Simulation summary

1. Ac₄SeS₃Te₂ (Cm): MACE-MPA-0+D3(BJ) (machine-learned potential) shear modulus (Hill average) 23.15 GPa, Young's modulus (Hill average) 61.37 GPa, highest zone-centre vibration of the computed cell 252.2 cm⁻¹, energy of mixing from Ac2S2Te and Ac2Se2Te in the P-3m1 structure 5.714 meV/atom, transverse speed of sound in a polycrystal 1.823 km/s, elastic Debye temperature 191.8 K
2. ordered CdSe₀.₅Te₀.₅ (P3m1): PBEsol lowest optical phonon at the zone centre (negative if imaginary) 23.45 cm⁻¹
3. W₂Mo₂SeS₇ (P1): GFN1-xTB (tight binding) (remark: doubtful: it relaxed to a cell whose proportions differ from the given one's by over 8%) bulk modulus 57 GPa
4. Hf₂AgNi₃Al₂ (P4̄m2): PBEsol formation energy -0.48 eV/atom
5. LiTaN₂ (R3̄m): SevenNet-0 (machine-learned potential) bulk modulus 106 GPa
6. SiCO₄ (P1): r2SCAN transverse speed of sound in a polycrystal 4.134 km/s, elastic Debye temperature 600.7 K
7. Al₂TaAsO₈ (Cmmm): HSE06 computed band gap 3.02 eV
8. Ta2ZnAl (Amm2): r2SCAN lowest optical phonon at the zone centre (negative if imaginary) 77.77 cm⁻¹
9. Cd₂SiTe₄ (I4̄2m): r2SCAN+D3(BJ)-ATM (remark: without LO-TO splitting) highest zone-center phonon 363 cm-1
10. SnPb₃Ge₄Si₄ (P1): HSE06 energy of mixing from SnGeSi and PbGeSi in the C2/m structure 3.711 meV/atom
11. YScInN₃ (Imm2): LDA (remark: doubtful: it includes the strain energy of another functional's geometry) formation energy -1.41 eV/atom
12. K2NiF4-type dibarium stannate, (001) plane strained biaxially by +1.6%: DD-RSH-CAM computed smallest direct gap 5.950 eV